{"compound": "bare Ru(0001)", "system": "RuO4 adsorbed on a full inhibitor layer of butanoic acid (bound by nPrCOOH → C4H7O2* + ½ H2; 6.3 per nm²), 1.57 nm² cell", "method": "transition-state theory on r2SCAN+rVV10", "remark": "not checked against measurements; it binds more strongly between the inhibitors; the adsorbed precursor is ionized, so this holds only at about one per cell; with estimated vibrations", "Arrhenius desorption activation energy of the intact molecule at 250 °C [eV]": 0.73, "log10 of the desorption prefactor of the molecularly adsorbed species in s⁻¹ at 250 °C": 15.4, "log10 k_des (k_des in s⁻¹) for desorption of the intact molecule at 150 °C": 6.7, "log10 k_des (k_des in s⁻¹) for desorption of the intact molecule at 250 °C": 8.4, "log10 k_des (k_des in s⁻¹) for desorption of the intact molecule at 350 °C": 9.5}
{"compound": "amorphous Al2O3 surface bearing 7.2 OH groups per nm²", "system": "MoO2Cl2 adsorbed on a full inhibitor layer of octylphosphonic acid (bound by OctPO3H2 → OctPO3H2*; 4.5 per nm²), less one molecule per cell,, A = 1.11 nm², P = 10 Pa", "method": "transition-state theory on optB88-vdW//r2SCAN+rVV10", "remark": "not checked against measurements; one patch of a glass that a learned potential made; the reference layer relaxed to a lower form; the slab has a lower form; with estimated vibrations", "log10 of the equilibrium fractional coverage by the intact molecule at 400 °C, ignoring reactions": -6.9}